{"formula": "hydroxylated hexagonal La2O3(0001), with 10.0 OH per nm²", "case": "band of the skeletal bend at La bonded to eight O (mixed with the Hf-O stretch of OH bonded to Hf and two La; bend of OH bonded to three La; one mode per cell) at the reacting site after the step O-H* + HfCl4 → O-HfCl3* + HCl, 1.2 nm² cell", "xc": "r2SCAN+rVV10", "remark": "such values missed their lab check in r2SCAN+rVV10; one of several forms of this termination; the product may have lower forms", "harmonic normal-mode frequency [1/cm]": 470}
{"formula": "splitting of chemisorbed MoOI4 into adsorbed MoOI3 and an iodine adatom on Si-terminated Mo5Si3(110)", "xc": "rev-vdW-DF2", "remark": "this method missed its lab check", "activation energy (Ea) relative to the adsorbed reactant state [eV]": 0.06, "transition-state energy referenced to the vapour-phase reactant [eV]": -4.52}
{"formula": "reaction NiCp2* → Ni(Cp)* + (Cp)* on Al-terminated Ni2Al3(10-11)", "xc": "harmonic transition-state theory on r2SCAN+rVV10//rev-vdW-DF2", "remark": "the same calculation in rev-vdW-DF2 missed its lab check on barriers; may include the slab's own magnetism; DFT didn't follow the whole path; the saddle is mainly another motion than the bond's breaking", "log10 kf(200 °C) in s⁻¹": 3.4, "log10 kf(300 °C) in s⁻¹": 5.1, "log10 kf(400 °C) in s⁻¹": 6.3, "base-10 logarithm of the per-site reverse rate constant in s⁻¹ at 300 °C and unit coverages": -23.8, "log₁₀ of the surface reaction probability per collision from the gas phase at 300 °C": -0.1}
{"formula": "amorphous Ga-Zn oxide (Ga:Zn = 2:1)", "case": "O atom (bonded to 2 Ga and 1 Zn; 3.58 Å from the defect) at interstitial H (charge -1; as H on metal; nearest metals Ga at 1.5 Å, Zn at 2.4 Å, Ga at 2.5 Å, Ga at 2.9 Å and Ga at 3.3 Å)", "xc": "HSE06 on r2SCAN geometries", "remark": "such values missed their lab check; a learned potential made the glass; usually not the lowest form at this charge", "¹⁷O QCC (C_Q) [MHz]": 3.40}
{"formula": "initially bare cubic TaN(100), then modified (N replaced by O: 7.8 per nm²)", "case": "recoil ejection of O from the surface, kick along the outward normal to the O atom, which has 2 O-Ta bonds to the surface and is outermost, 0.77 nm² cell at 0 K, one trajectory after a recoil of 9.367 eV", "xc": "r2SCAN molecular dynamics", "normal component of the O kinetic energy after 5.24 fs [eV]": 7.49, "normal component of the O kinetic energy after 11.57 fs [eV]": 4.20, "normal component of the O kinetic energy after 20.23 fs [eV]": 2.28, "normal component of the O kinetic energy after 29.6 fs [eV]": 1.38, "normal component of the O kinetic energy after 44.1 fs [eV]": 0.82, "normal component of the O kinetic energy after 60.89 fs [eV]": 0.61}
{"formula": "zinc telluride (ZnTe)", "case": "Al–H defect pair (Al_{Zn}–H_{i}), charge 0, C3v symmetry, local vibrational mode: the 2nd highest of 3, a bend or wag of H across its bond to Al, 2-fold degenerate", "xc": "DFT-r2SCAN", "KE(defect H)/KE(mode)": 0.99}
{"formula": "V_Ga near the interface of Si3N4 on the polar faces of Al0.25Ga0.75N", "case": "3.2 Å into the Al0.25Ga0.75N from interface 1, the metal face, (0001), of Al0.25Ga0.75N against Si3N4, at a site bonded to 4 N", "xc": "DFT-HSE06", "remark": "one site in one model; a broken-symmetry spin state", "M_tot (spin) for charge state +1 [Bohr magnetons]": 0.00, "closest N–N distance across the vacancy at charge +1 [Å]": 3.59, "Hirshfeld spin moment of the N atom carrying the most spin, charge state +1 [Bohr magnetons]": 0.76}
{"formula": "gaseous PtCl2(PMe3)⁺", "case": "doublet, cation of: dichloro(trimethylphosphine)platinum", "xc": "ωB97X-D3(BJ)", "highest Cl Hirshfeld spin population": 0.24, "trimethylphosphine ligand spin population (Hirshfeld analysis)": -0.02}
{"formula": "product complex of the gas-phase abstraction Rh(MeCp)(chd) + O → Rh(cyclo[CH2CHCHCHCHCH])(MeCp) + OH", "case": "triplet; chd: 1,3-cyclohexadiene", "xc": "r2SCAN-D4//ωB97X-D3(BJ)", "remark": "not checked against measurements", "298 K enthalpy referenced to the isolated reactants [kJ mol⁻¹]": -289.6}
{"formula": "amorphous InZnO_x (In/Zn = 1/2)", "case": "O atom (bonded to 3 In and 1 Zn; 2.92 Å from the defect) at an O vacancy holding one H (charge -1; as H on metal; the missing O was bonded to 2 In and 2 Zn; nearest metals Zn at 1.9 Å, In at 1.9 Å, Zn at 2.4 Å, In at 2.6 Å and Zn at 3.0 Å)", "xc": "DFT-r2SCAN", "remark": "not checked against measurements; a learned potential made the glass; it may ionize in a larger cell; metals trap two of the electrons, and in HSE06 such forms are almost never as stable as charge +1; without the cell's charged background, about 0.2 eV higher per unit of positive charge; with the core hole its sign may differ", "initial-state O 1s core-level binding energy shift relative to the O average in the defect-free film [eV]": -0.14, "initial-state contribution to the O 1s binding energy shift, referenced to the same atom with no defect present [eV]": -0.14}
{"formula": "wurtzite GaN", "sg": "P63mc", "case": "As on N's site next to B on Ga's site, net spin 1 μB at charge +1 and 0 μB at charge 0", "xc": "DD-r2SCAN", "remark": "such values missed their lab check", "photon energy of vertical emission on electron capture at charge +1, if radiative [eV]": 2.06, "vertical photoionisation energy for electron release from charge state 0 [eV]": 3.40, "vertical emission energy for radiative capture of a hole by the defect in charge state 0 [eV]": 0.29, "E_abs for hole photoemission to the valence band from q = +1 (vertical) [eV]": 1.63}
{"formula": "vacancy on the Ga site near the interface of HfO2 and GaAs (110)", "case": "3.3 Å into the GaAs from interface 2, the lower (110) face of GaAs against HfO2, at a site bonded to 4 As, Fermi level at the VBM of GaAs, against α-Ga", "xc": "HISS", "remark": "one site in one model; a hybrid's energy for a metal is a doubtful reference; not checked against measurements", "formation energy, charge state 0 [eV]": 4.21, "formation energy, charge state -2 [eV]": 4.95, "formation energy, charge state -3 [eV]": 5.81}
{"formula": "moly disilicide (MoSi2)", "sg": "I4/mmm, no. 139", "case": "molybdenum-on-silicon-site plus silicon monovacancy pair", "xc": "DFT-PBEsol", "remark": "the same calculation in r2SCAN missed its lab check on diffusion in compounds; uses lower magnetic states in which it wasn't relaxed; may not be converged with the cell's size", "effective defect formation energy in the stoichiometric compound at 300 °C [eV]": 5.48}
{"formula": "cobalt disilicide (CoSi2)", "sg": "Fm-3m, no. 225", "case": "Fe impurity, rich limits set by the pure elements or spontaneous vacancies, ignoring other compounds", "xc": "RPBE on r2SCAN geometries", "remark": "the same calculation in r2SCAN missed its lab check; this route is in doubt", "equilibrium activation energy Q for diffusion via Co vacancies in the Co-rich limit, measured from its lowest-energy site [eV]": 5.31, "activation energy for Co-vacancy-mediated diffusion at equilibrium under Si-rich conditions, referenced to the most stable site [eV]": 2.83}
{"formula": "isolated Pd adatom on Au(111) at an A step (square microfacet)", "xc": "DFT-PBEsol", "relative energy of the lower-edge step site (terrace = 0) [eV]": -0.928}
{"formula": "gaseous Y(OH)(OiPr)2⁺", "case": "doublet, cation of: hydroxodiisopropoxoyttrium", "xc": "ωB97X-D3(BJ)", "shortest Y–O bond length (central atom to ligand) [Å]": 1.964, "maximum centre-to-ligand Y–O distance [Å]": 2.320, "smallest O–Y–O bond angle [deg]": 103, "maximum O-Y-O angle [deg]": 119}